Computed values

Crystal  Space group  System  Method  Formation energy E_f [eV]
Sc2ZnO4  R3m, no. 160  neutral vacancy on the scandium sublattice (V_Sc) (6-fold site), 28-atom supercell, referenced to the pure elements  r2SCAN  13.54
Ti5InGa2  I4/mcm  neutral Ti-on-Ga antisite, 32-atom cell, from the pure elements  MACE-MPA-0 (machine-learned potential)  1.51
CuGa5Te8  C2, no. 5  neutral vacancy on the tellurium sublattice (V_Te) (site 3 of 4), 42-atom supercell, referenced to the pure elements  r2SCAN  1.99
Ru3Co  P-6m2, no. 187  neutral vacancy on the ruthenium sublattice (V_Ru) (next to 12 Ru), cobalt-rich, 36 atoms/cell  PET-OMat-S (machine-learned potential)  2.75